Calculated properties

## [Co(C2H4NO2)2(H2O)2]⁺ dissolved in water, octahedral, singlet, ligand bound by 2 amine N and 2 carboxyl O; ligand, in any protonation state: glycinate
ωB97M-V/SMD//B3LYP-D4 with no outer waters results
HOMO energy: -10.535 eV
LUMO energy (may be a diffuse state): -0.120 eV
continuum solvation energy: -451.4 kJ/mol
dipole moment (about the center of mass): 21.34 D

## aqueous [MoO2(C3H2O4)(C3H3O4)(H2O)]⁻ ion, distorted octahedral, singlet, ligand bound by 3 carboxyl O, protonated at carboxyl O; ligand, in any protonation state: malonate
ωB97M-V/SMD//B3LYP-D4 with no outer waters results
HOMO energy: -10.246 eV
LUMO energy (may be a diffuse state): -0.531 eV
continuum solvation energy: -242.8 kJ/mol
dipole moment (about the center of mass): 7.10 D

## [WO2(C4H3O5)(OH)]²⁻ in aqueous solution, distorted octahedral, singlet, ligand bound by 1 alcohol O and 2 carboxyl O; ligand, in any protonation state: L-malate
ωB97M-V/SMD//B3LYP-D4 with no outer waters results
HOMO energy: -9.624 eV
LUMO energy (may be a diffuse state): 0.963 eV
continuum solvation energy: -775.0 kJ/mol
dipole moment (about the center of mass): 3.88 D

## aqueous [Ta(C2O4)2(OH)2(H2O)]⁻ ion, pentagonal bipyramidal, singlet, ligand bound by 4 carboxyl O; ligand, in any protonation state: oxalate
ωB97M-V/SMD//B3LYP-D4 with no outer waters results
HOMO energy: -10.234 eV
LUMO energy (may be a diffuse state): 0.046 eV
continuum solvation energy: -295.4 kJ/mol
dipole moment (about the center of mass): 17.55 D

## [Ag(C2HO4)(H2O)2] (solvent: water), distorted T-shaped, singlet, ligand bound by 1 carboxyl O, protonated at carboxyl O; ligand, in any protonation state: oxalate
ωB97M-V/SMD//B3LYP-D4 with no outer waters results
HOMO energy: -9.723 eV
LUMO energy (may be a diffuse state): 0.365 eV
continuum solvation energy: -115.1 kJ/mol
dipole moment: 13.56 D

## [RuI2(H2O)4]⁺ dissolved in water, spin-1/2 octahedral complex
ωB97M-V/SMD//B3LYP-D4 with no outer waters results
HOMO energy: -8.864 eV
LUMO energy (may be a diffuse state): -1.513 eV
continuum solvation energy: -351.8 kJ/mol
dipole moment (about the center of mass): 2.85 D